{"formula": "monoclinic HfO2", "sg": "P21/c", "case": "Ba on Hf's site next to interstitial Cu, charge 0, spin 1/2, about C1 symmetry, nucleus: O with 1 Cu at 1.91 Å, 2 Hf at 2.11 to 2.13 Å and 1 Ba at 2.55 Å, 1.91 Å from the atom with the most spin", "xc": "hybrid DFT (HSE06)", "net p spin on the atom (in its PAW sphere) [electrons]": 0.078}
{"formula": "clean (1-102) facet of α-phase Al2O3", "case": "ordered monolayer of the amine C6H7N (R-NH2 → RNH2*, R = phenyl)", "xc": "rev-vdW-DF2", "remark": "this kind of calculation missed its lab check", "packing density with the lowest energy per molecule (out of 2.74 and 4.11) [molecules/nm²]": 2.74}
{"formula": "β-Si3N4(10-10) with 4.5 NH2 and 4.5 NH per nm², after replacing 1.5 NH2 per nm² by Br", "case": "reaction NH2(surface) + HBr(g) → Br(surface) + NH3(g), 1.32 nm² cell", "xc": "RPBE//r²SCAN+rVV10", "remark": "not checked against measurements", "mean reaction energy (from zero up to this coverage) [eV]": -0.16, "mean reaction energy (from 0.8 per nm² up to this coverage) [eV]": -0.11}
{"formula": "initially clean Mo(100) after adsorption of 10.1 Br atoms per nm²", "case": "0.79 nm² surface cell", "xc": "r²SCAN+rVV10", "remark": "r2SCAN+rVV10's magnetism here may be an artefact", "mean Bader charge (added Br bonded to 2 Mo) [e]": -0.50, "mean Br-Mo bond length (added Br bonded to 2 Mo) [Å]": 2.621}